Relaxed structures from a DFT study of the gas-phase ligand exchange Hf(CH3)I3 + Al(CH3)3 → Hf(CH3)2I2 + Al(CH3)2I

They can include metastable forms and fragments. Learned potentials proposed many of the starting structures.

The products' complex (1 Al, 4 C, 12 H, 1 Hf and 3 I atoms, singlet), relaxed in ωB97X-D3(BJ):
21
pbc="F F F"
Hf -0.73 -0.907 -1.108
C -2.891 -0.739 -0.737
H -3.371 -0.375 -1.662
H -3.296 -1.748 -0.534
H -3.202 -0.072 0.083
I -0.101 -3.4 -0.295
I -0.721 2.007 -1.317
I -0.747 -1.243 -3.776
Al 0.858 0.846 0.402
C -0.501 -0.24 1.409
H -1.022 0.583 1.929
H -1.291 -0.986 1.232
H 0.174 -0.734 2.13
C 1.966 1.992 1.5
H 2.594 2.656 0.884
H 2.639 1.4 2.143
H 1.355 2.631 2.159
C 1.814 -0.318 -0.933
H 2.474 0.504 -1.269
H 2.424 -1.031 -0.355
H 1.574 -0.824 -1.885

The reactants' complex (1 Al, 4 C, 12 H, 1 Hf and 3 I atoms, singlet), relaxed in ωB97X-D3(BJ):
21
pbc="F F F"
Hf 1.737 0.359 -0.646
C 0.58 0.746 1.577
H -0.035 1.63 1.823
H 0.473 0.01 2.394
H 1.616 1.106 1.683
I 3.747 -0.853 0.676
I 2.501 2.941 -0.613
I 2.221 -0.341 -3.201
Al -0.686 -0.143 0.256
C 0.378 -1.763 -0.363
H 1.332 -2.048 -0.835
H 0.347 -2.359 0.565
H -0.383 -2.161 -1.058
C -0.581 1.096 -1.355
H -1.166 1.929 -0.925
H -1.234 0.533 -2.045
H 0.138 1.6 -2.021
C -2.467 -0.512 0.918
H -3.106 -0.954 0.136
H -2.445 -1.22 1.763
H -2.967 0.405 1.272
